Computed values

Compound & Symmetry & System & Theory & Remark & Result \\
\hline
TiSi & Pnma & substitutional Rh on the Ti site (RhTi) & optB86b-vdW on r²SCAN geometries & not checked against measurements & solution energy (against bulk Rh and bulk Ti) 1.38 eV \\
extra Co atom in amorphous SiOₓ with x = 1.5 & - & defect charge 0, energetically preferred site of each cell, arithmetic mean over cells & DD-PBE0 on r²SCAN geometries & not checked against measurements; the glass is a bond-switching model & solution energy (against a free Co atom) -0.11 eV \\
TiC & Fm-3m & interstitial Rh & optB86b-vdW on r²SCAN geometries & not checked against measurements; it pushes an atom of C off its site & solution energy (against bulk Rh) 6.85 eV \\
interstitial Hf in amorphous ZrB2 & - & optimized from starting points in the largest free-volume pockets, avg. over sites & DFT (r2SCAN) & not checked against measurements; a learned potential made the glass; the glass settled further at some sites & solution energy (against bulk Hf) 0.02 eV \\
a-GeSe2 & - & one Xe atom, lowest-energy site in one cell, centered 3.24 Å from the nearest atom of the pristine glass, shortest contact Xe–Se 3.78 Å & PBE0-D3(BJ) on r²SCAN+rVV10 geometries & not checked against measurements; a learned potential made the glass & solution energy (from the free gas, negative if bound) -0.27 eV \\
RuAl & Pm-3m & substitutional Ga on the Al site (GaAl) & PBEsol on r²SCAN geometries & not checked against measurements & solution energy (against bulk Ga and bulk Al) 0.60 eV \\
Mo3Si & Pm-3n & substitutional Nb on the Si site (NbSi), element-rich limits at μi = μi(pure element) or where a vacancy formation energy reaches zero, other compounds neglected & DFT (r2SCAN) & not checked against measurements & solution energy (Mo-rich, Nb from bulk Nb) 0.95 eV; solution energy (Si-rich, Nb from bulk Nb) 2.28 eV \\
Ta2C & P-3m1 & interstitial Sb & DFT (r2SCAN) & not checked against measurements; it pushes an atom of C off its site & solution energy (against bulk Sb) 8.80 eV \\